Crystal, System, Functional, Remark, Result
InN (P63mc) with Te on 6.25% of the N sites (2.0×10²¹ cm⁻³), "periodic array of neutral dopants, at the undoped r2SCAN lattice", DFT-r2SCAN, not checked against measurements, "change in Fermi level penetration into the conduction band caused by the spin–orbit interaction (undoped host, rigid-band model, matched electron concentration) -0.002 eV"
In2O3 (Ia-3) with Ce on 6.25% of the In sites (1.9×10²¹ cm⁻³), "periodic array of neutral dopants, site beside 6 O, at the undoped r2SCAN lattice, site symmetry 2", DFT-r2SCAN, "not checked against measurements; another form is close in energy, and other methods may prefer it; dopant states pin the Fermi level, so the carrier count is an estimate", "change in Fermi level penetration into the conduction band caused by the spin–orbit interaction (undoped host, rigid-band model, matched electron concentration) -0.001 eV"
carbon-doped AlP (F-43m) with a dopant concentration of 7.6×10²⁰ atoms/cm³ (3.12% of the phosphorus replaced), "neutral dopants on a regular lattice, r2SCAN cell of the dopant-free crystal", DFT-r2SCAN, not checked against measurements, change in the Fermi level's distance below the VBM on including SOC (rigid bands of the undoped host holding as many holes) 0.019 eV
MgZnO2 in space group Pmc2₁ doped to 1.3×10²¹ cm⁻³ with Mo on the Mg sublattice (6.25% of sites), "ordered alloy, periodic array of neutral dopants, at the undoped r2SCAN lattice, site symmetry 1", DFT-r2SCAN, "not checked against measurements; another form is close in energy, and other methods may prefer it", "change in Fermi level penetration into the conduction band caused by the spin–orbit interaction (undoped host, rigid-band model, matched electron concentration) 0.000 eV"